First-principles data

We ran RPBE on Ni2SrAs2(101) surface (No. 139) (d_slab = 3.8 Å) (remark: doubtful: it includes the strain energy of another functional's geometry) and found that its surface formation energy is 0.69 J m⁻².